## ScNbFeAl3 (space group R-3m), (01-12) surface
DFT-r2SCAN results
surface formation energy: 1.8 J m-2

## ZnCuLiTe$_{2}$(001) (space group Cm, No. 8)
DFT-r2SCAN results
surface formation energy: 0.2 J m-2

## TlIn$_{5}$Hf$_{2}$B$_{8}$O$_{24}$(0001) (space group R$\bar{3}$, No. 148)
DFT-r2SCAN results
remark: may be polar
surface formation energy: 0.9 J m-2

## ZnCu$_{4}$AgO$_{8}$(310) (space group Cm, No. 8)
DFT-r2SCAN results
surface formation energy: 0.9 J m-2

## CsNi$_{2}$SiO$_{7}$As(0001) (space group R$\bar{3}$, No. 148)
r²SCAN+U+rVV10 results
surface formation energy: 0.2 J m-2

## CdSiP2 (space group P41212), (100) surface
r²SCAN+rVV10 results
surface formation energy: 0.6 J m-2

## Ni$_{4}$ZrMg(111) (space group F$\bar{4}$3m, No. 216), without spin polarization
DFT-r2SCAN results
surface formation energy: 2.1 J m-2

## Au$_{7}$Cu$_{11}$Si$_{2}$(22$\bar{3}$) (space group Cm, No. 8)
DFT-r2SCAN results
surface formation energy: 1.2 J m-2

## Sc$_{2}$MgSe$_{4}$ spinel(100)
DFT-r2SCAN results
surface formation energy: 0.5 J m-2

## SnLa$_{3}$O(211) (space group Pm$\bar{3}$m, No. 221)
r²SCAN+rVV10 results
surface formation energy: 1.1 J m-2

## Ta$_{2}$Hf$_{2}$Y$_{3}$LaN$_{10}$(012) (space group P1, No. 1)
DFT-r2SCAN results
surface formation energy: 1.6 J m-2

## YTcSi2 (space group Cmcm), (061) surface
DFT-r2SCAN results
surface formation energy: 1.4 J m-2